Computed values

InSb (Pmna, no. 53)
functional: DFT (r2SCAN)
electronic DOS in a window of about ±0.4 eV centered on the Fermi energy: 0.497 states/eV per atom

Cu4As6N12O (I-43m), on the lattice of Cu4P6N12O
functional: DFT (LDA)
electronic DOS in a window of about ±0.4 eV centered on the Fermi energy: 0.463 states/eV per atom

In4CdS3 (P2/c)
functional: hybrid DFT (HSE06)
electronic DOS in a window of about ±0.4 eV centered on the Fermi energy: 0.217 states/eV per atom

Mo2C (Pbcn), +0.5% biaxial strain in the (100) plane
functional: DFT-PBEsol
electronic DOS in a window of about ±0.4 eV centered on the Fermi energy: 0.557 states/eV per atom
E<sub>strained</sub> − E<sub>unstrained</sub>: 0.783 meV per atom
mean biaxial stress (tension positive): 2.317 GPa

Ta<sub>2</sub>WO<sub>8</sub> (Cm, no. 8)
functional: WC
electronic DOS in a window of about ±0.4 eV centered on the Fermi energy: 0.066 states/eV per atom

GaBi5 (C2/c), at 6 GPa
functional: rev-vdW-DF2
electronic DOS in a window of about ±0.4 eV centered on the Fermi energy: 0.516 states/eV per atom

Au<sub>2</sub>ZnGa<sub>3</sub> (Pn-3m, no. 224)
functional: OFR2
remark: doubtful
electronic DOS in a window of about ±0.4 eV centered on the Fermi energy: 0.348 states/eV per atom

Ru3Ir (P3m1), -2.4% biaxial strain in the (0001) plane
functional: DFT (r2SCAN)
electronic DOS in a window of about ±0.4 eV centered on the Fermi energy: 0.789 states/eV per atom
E<sub>strained</sub> − E<sub>unstrained</sub>: 39.93 meV per atom
mean biaxial stress (tension positive): -20.51 GPa